First-principles data

Formula & Symmetry & Case & Theory & Calculated bandgap [eV] & experiment \\
\hline
trigonal ScCu$_{2}$YO$_{4}$ & P$\bar{3}$m1, no. 164 & using the ScCu$_{2}$InO$_{4}$ cell parameters & DD-RSH-CAM & 4.76 & - \\
tetragonal Cs$_{4}$RbCuO$_{2}$Te & P4/mmm, no. 123 & - & HISS & 2.45 & - \\
orthorhombic Ba$_{4}$Pd$_{4}$Te$_{3}$Se & Imm2, no. 44 & (010) plane strained biaxially by +3% & DFT-HSE06 & 0.55 & - \\
trigonal Rh$_{3}$PdGa$_{2}$ & P$\bar{3}$m1, no. 164 & - & DFT-HSE06 & 0.00 & - \\
tetragonal Cs$_{2}$MgSiS$_{4}$ & I$\bar{4}$2m, no. 121 & - & rMGGAC & 4.61 & - \\
Pt4S2Se5Te & P3m1 & +1.5% biaxial strain in the (0001) plane, other dimensions held & r2SCAN+rVV10 & 0.00 & - \\
tetragonal W$_{2}$S & P4/nmm, no. 129 & - & M06-SX & 0.00 & - \\
Si4Se5SO2 & C2 & - & DFT-PBEsol & 2.38 & - \\
rhombohedral Y$_{6}$WO$_{12}$ & R$\bar{3}$, no. 148 & (11$\bar{2}$0) plane strained biaxially by +1.5% & DFT-HSE06 & 4.59 & - \\
monoclinic KGaBr$_{3}$ & C2/m, no. 12 & using the RbGaBr$_{3}$ cell parameters & DFT-PBEsol & 3.00 & - \\
hexagonal Cd$_{3}$SeC$_{3}$ & P$\bar{6}$m2, no. 187 & - & HISS & 0.00 & - \\
tetragonal LaCoP & I4$_{1}$md, no. 109 & (001) plane strained biaxially by +1.6% & DFT-HSE06 & 0.00 & - \\
cubic Li$_{3}$In & Fm$\bar{3}$m, no. 225 & pressure: 3 GPa & DFT-r2SCAN & 0.00 & - \\
tetragonal CuInGeS$_{4}$ & I$\bar{4}$, no. 82 & (100) plane strained biaxially by +3% & DFT-r2SCAN & 1.33 & - \\
monoclinic Al$_{2}$Ge$_{2}$O$_{7}$ & C2/m, no. 12 & - & DFT-HSE06 & 5.70 & - \\
rhombohedral MgBe$_{2}$Zn$_{2}$S$_{5}$ & R3m, no. 160 & - & DD-r2SCANH & 4.63 & - \\
triclinic Hg$_{2}$InAlI$_{4}$ & P1, no. 1 & +2.25% biaxial strain parallel to (001), zero out-of-plane strain & DFT-r2SCAN & 2.16 & - \\
trigonal LaPtBiO$_{6}$ & P312, no. 149 & - & QSGW & 3.42 & - \\
hexagonal Ga$_{5}$C$_{3}$N & P6$_{3}$mc, no. 186 & using the Al$_{5}$C$_{3}$N cell parameters & GW (G₀W₀@HSE06) & 1.71 & - \\
LN-type ZnTiO$_{3}$ & - & - & DFT-HSE06 & 4.57 & ZnTiO3 (R-3): band gap 3.1 eV \\
Ba2CuAgGe6 & Amm2 & - & DFT-HSE06 & 0.00 & - \\
cubic AuPdSb & F$\bar{4}$3m, no. 216 & - & DFT (LDA) & 0.00 & - \\
Nb2Pd & P4/nmm & at 2 GPa & HSE12s & 0.00 & - \\
monoclinic Te$_{4}$Sb$_{3}$AsI$_{4}$ & Cm, no. 8 & - & DD-PBE0 & 1.27 & - \\
hexagonal NiSn & P6$_{3}$/mmc, no. 194 & - & OFR2 & 0.00 & - \\
orthorhombic Mg$_{2}$SiO$_{4}$ & Imma, no. 74 & - & DFT (LDA) & 3.97 & Mg2SiO4 (forsterite, Pnma): band gap 7.8 eV \\
V5W4 & P-3m1 & - & HISS & 0.00 & - \\
tetragonal LaY$_{2}$Cu & P4mm, no. 99 & - & HSE12s & 0.00 & - \\
Ge6SSeTe4 & P3m1 & - & DFT (LDA) & 0.42 & - \\
CaIrP & P-6m2 & - & DFT-HSE06 & 0.00 & - \\
orthorhombic Ba$_{4}$ZnCd & Cmmm, no. 65 & (001) plane strained biaxially by -1.5% & r2SCAN+SOC & 0.00 & - \\
tetragonal Y$_{2}$CuZnAs$_{2}$O$_{2}$ & P$\bar{4}$m2, no. 115 & - & r2SCAN+D3(BJ) & 0.00 & - \\